compound; space group; case; method; remark; result
AlZn; Cm; -; HSE12s+SOC; -; density of states within about 0.2 eV of the Fermi energy 0.276 states/eV per atom
AlB4N4P; R3m; +1.2% shear strain between [11-20] and [1-100]; rVV10; -; density of states within about 0.2 eV of the Fermi energy 0.021 states/eV per atom
Mn₂PtGe; No. 123; -; HSE12; -; "density of states within about 0.2 eV of the Fermi energy 0.280 states/eV per atom; DOS spin polarization near EF -2.11 %; Hill-averaged shear modulus GH 46.01 GPa; Young's modulus (Voigt–Reuss–Hill average) 121.3 GPa; elastic constant C11 142.2 GPa; elastic constant C12 76.04 GPa"
PbSi₆C; No. 156; -; GFN1-xTB (tight binding); -; density of states within about 0.2 eV of the Fermi energy 0.322 states/eV per atom
SrZnAg; No. 187; -; WC; -; "density of states within about 0.2 eV of the Fermi energy 0.568 states/eV per atom; average Fermi velocity 6.288 10⁵ m/s"
AgPdP; F-43m; -; PBEsol; -; "density of states within about 0.2 eV of the Fermi energy 0.531 states/eV per atom; average Fermi velocity 7.377 10⁵ m/s; Hill-averaged shear modulus GH 36.06 GPa; Young's modulus (Voigt–Reuss–Hill average) 99.50 GPa; elastic constant C11 194.5 GPa; elastic constant C12 109.2 GPa"
rutile ruthenium dioxide; -; [110], [001] shear strain component = +1.8%; HSE06; -; density of states within about 0.2 eV of the Fermi energy 0.193 states/eV per atom
VSn; No. 139; -; SG4; -; "density of states within about 0.2 eV of the Fermi energy 0.744 states/eV per atom; average Fermi velocity 3.088 10⁵ m/s"
Ag₂CuSn; No. 44; -; rSCAN; -; "density of states within about 0.2 eV of the Fermi energy 0.242 states/eV per atom; average Fermi velocity 9.688 10⁵ m/s"
PtTe; R-3m; -1.2% uniaxial strain along [1-100]; rVV10; -; "density of states within about 0.2 eV of the Fermi energy 0.514 states/eV per atom; average Fermi velocity 7.316 10⁵ m/s; E(ε) − E(0) 0.868 meV/atom; σ (uniaxial, tension positive) -0.938 GPa"
Pt3SSe2Te3; P3m1; -; LDA; -; density of states within about 0.2 eV of the Fermi energy 0.342 states/eV per atom
GeSn₅C₂; No. 160; -; optPBE-vdW; -; density of states within about 0.2 eV of the Fermi energy 0.317 states/eV per atom
HfNiCu; No. 107; -; AM05+SOC; -; density of states within about 0.2 eV of the Fermi energy 0.403 states/eV per atom
SnTi₃C₂Ge₂; No. 25; -; optB88-vdW; -; density of states within about 0.2 eV of the Fermi energy 0.755 states/eV per atom
Ti₂Pd₂LiAg; No. 38; -; BEEF-vdW; -; density of states within about 0.2 eV of the Fermi energy 0.861 states/eV per atom
D019 WCo3; P63/mmc; -3% uniaxial strain along [0001]; HSE06; -; "density of states within about 0.2 eV of the Fermi energy 0.273 states/eV per atom; DOS spin polarization near EF -9.56 %; highest spin moment of any atom 1.128 μ_B"
TaNiCu; No. 187; -; HSE06; -; "density of states within about 0.2 eV of the Fermi energy 0.578 states/eV per atom; average Fermi velocity 5.629 10⁵ m/s; Hill-averaged shear modulus GH 69.04 GPa; Young's modulus (Voigt–Reuss–Hill average) 185.9 GPa; elastic constant C11 312.5 GPa; elastic constant C12 175.5 GPa"
CrNi₅; No. 216; -; PBEsol; not the ground state; "density of states within about 0.2 eV of the Fermi energy 1.885 states/eV per atom; DOS spin polarization near EF 59.61 %; Hill-averaged shear modulus GH 97.18 GPa; Young's modulus (Voigt–Reuss–Hill average) 249.7 GPa; elastic constant C11 299.2 GPa; elastic constant C12 140.2 GPa"
NiAu₂AgIn; No. 156; -; TM; -; density of states within about 0.2 eV of the Fermi energy 0.495 states/eV per atom
HfNb4; C2/m; -; SG4; -; density of states within about 0.2 eV of the Fermi energy 1.470 states/eV per atom
Ta₃GeC; No. 63; -; OFR2; -; density of states within about 0.2 eV of the Fermi energy 0.383 states/eV per atom
RuAu₃; No. 65; in the RuRh₃ lattice; PBEsol; -; "density of states within about 0.2 eV of the Fermi energy 0.795 states/eV per atom; average Fermi velocity 3.926 10⁵ m/s; orientationally averaged unscreened plasma frequency 6.269 eV; mean ρ0 × λ over crystal directions 7.032 10⁻¹⁶ Ω m²"
CoBi2O6; P-31m; +1.6% uniaxial strain along [0001]; HLE17; -; "density of states within about 0.2 eV of the Fermi energy 0.172 states/eV per atom; DOS spin polarization near EF -95.83 %; highest spin moment of any atom 2.671 μ_B"
beta1-Cu3Al; Fm-3m; -; PBEsol; -; "density of states within about 0.2 eV of the Fermi energy 0.266 states/eV per atom; average Fermi velocity 11.75 10⁵ m/s"
BaPtGa₃; No. 107; -; PBEsol; -; "density of states within about 0.2 eV of the Fermi energy 0.487 states/eV per atom; Hill-averaged shear modulus GH 31.06 GPa; Young's modulus (Voigt–Reuss–Hill average) 81.50 GPa; elastic constant C11 111.2 GPa; elastic constant C12 36.14 GPa; elastic constant C13 61.48 GPa"
Ta₂TiC₃; No. 139; -; r²SCAN+rVV10; -; density of states within about 0.2 eV of the Fermi energy 0.303 states/eV per atom
VRu₂; No. 71; +0.8% (100) biaxial strain; WC; -; "density of states within about 0.2 eV of the Fermi energy 1.420 states/eV per atom; average Fermi velocity 3.191 10⁵ m/s"
InAlAsSb; Pmmn; -; HSEsol; -; density of states within about 0.2 eV of the Fermi energy 0.307 states/eV per atom
CoCuAl; No. 107; -1.2% [110] uniaxial strain; r2SCAN; -; "density of states within about 0.2 eV of the Fermi energy 0.445 states/eV per atom; average Fermi velocity 4.245 10⁵ m/s; orientationally averaged unscreened plasma frequency 4.612 eV; mean ρ0 × λ over crystal directions 11.32 10⁻¹⁶ Ω m²; E(ε) − E(0) 1.093 meV/atom; σ (uniaxial, tension positive) -2.566 GPa"
NbCo₂Zn; No. 225; -1.2% (001) biaxial strain; r2SCAN; -; "density of states within about 0.2 eV of the Fermi energy 0.472 states/eV per atom; average Fermi velocity 2.934 10⁵ m/s; DOS spin polarization near EF 69.46 %; highest spin moment of any atom 0.776 μ_B; E(ε) − E(0) 2.508 meV/atom; direction-averaged in-plane stress σip (positive for tension) -2.654 GPa"
TiZrTa₂Ge₂; No. 107; -; PBEsol; -; "density of states within about 0.2 eV of the Fermi energy 0.512 states/eV per atom; Hill-averaged shear modulus GH 56.30 GPa; Young's modulus (Voigt–Reuss–Hill average) 151.1 GPa; elastic constant C11 201.1 GPa; elastic constant C12 183.6 GPa; elastic constant C13 86.34 GPa"
Ga₂SbS₄; No. 87; +0.8% (001) biaxial strain; r2SCAN; doubtful: a missing or small moment may come from starting with too little spin, or none; density of states within about 0.2 eV of the Fermi energy 0.667 states/eV per atom